Computed values

According to HSE06, Be2 Hf1 (11-20) (P6/mmm, No. 191) (7.5 Å film) has a WF of 4.45 eV.
According to r2SCAN+D3(BJ), a two-dimensional crystal of Ga1 I1 Y1 (P-3m1, No. 164) (1 layer) has a WF of 4.14 eV.
At the mBEEF level, Ba2 In1 O4 (100) (I4/mmm, No. 139) (10.5 Å film) shows a WF of 4.83 eV.
At the GAM level, elemental bismuth (10-11) (P6₃/mmc, No. 194) (7.7 Å film) shows a WF of 4.22 eV. In experiments on Bi (R-3m), the work function is 4.4 eV (average of many determinations).
At the PBEsol level, a (001) film of Sc3Se (about 8 Å thick, with In for the outermost Sc) shows a WF of 3.94 eV.
At the HISS level, Au4 Ga2 In1 (10-11) (R-3m, No. 166) (7.3 Å film) shows a WF of 4.62 eV.
According to HSEsol, O1 Zr2 (110) (Pnnm, No. 58) (11.4 Å film) has a WF of 3.35 eV.
According to HSE06+D3(BJ), a two-dimensional crystal of Hf1 Te1 (P4/nmm, No. 129) (2 layers) has a WF of 3.35 eV.
According to HSE06, Mg2 Pd3 Pt1 (010) (Cmmm, No. 65) (12.1 Å film) has a WF of 4.43 eV.
At the MS-PBEl level, a two-dimensional crystal of Mo2 Nb2 S10 W1 shows a WF of 5.87 eV.
At the HSEsol level, Ir1 Pt2 Sn4 (10-11) (R-3m, No. 166) (10.9 Å film) shows a WF of 4.40 eV.
According to HISS+SOC, Rh2 Ti1 (100) (Cmmm, No. 65) (7.6 Å film) has a WF of 4.45 eV.
According to PBEsol, Ag1 O2 Pd1 (001) (P2/m, No. 10) (14.0 Å film) has a WF of 5.49 eV.
According to r2SCAN+rVV10+SOC, Ba1 Rh2 Sb1 (11-20) (R-3m, No. 166) (6.7 Å film) has a WF of 3.48 eV.
According to HSE06, a (110) film of Sr4Mg3Ag (about 11 Å thick (on the ordered crystal's own axes), with Ba for the outermost Sr) has a WF of 2.58 eV.
At the optB88-vdW level, the (010) surface of V2Rh3 (Immm) (7.1 Å film) shows a WF of 4.92 eV.
According to PBEsol, an As-on-Se substitution (As_Se) in a sheet of beryllium selenide (12.5% As) (remark: doubtful) has a WF of 5.38 eV.
At the PBEsol level, the (110) surface of Nb2WCrC2 (P4mm) (11.1 Å film) shows a WF of 4.55 eV.
According to r2SCAN+D3(BJ)-ATM, Mg3 Rh1 Sc4 (110) (P4/mmm, No. 123) (4.6 Å film) has a WF of 3.28 eV.
According to r2SCAN, O4 Sb1 Tl1 (100) (Cmmm, No. 65) (13.7 Å film) has a WF of 7.36 eV.
According to r2SCAN, Co1 Pd5 (100) (Cmmm, No. 65) (3.8 Å film) has a WF of 4.84 eV.
According to r2SCAN+D3(BJ)+SOC, the (010) surface of η-AuSn4 (Ccce) (17.6 Å film) has a WF of 4.14 eV.
According to HSE06, Mo3 V5 (110) (P4/mmm, No. 123) (6.4 Å film) has a WF of 4.85 eV.
According to HSE06, Hf3 Pd5 (110) (P4/mmm, No. 123) (9.6 Å film) has a WF of 4.10 eV.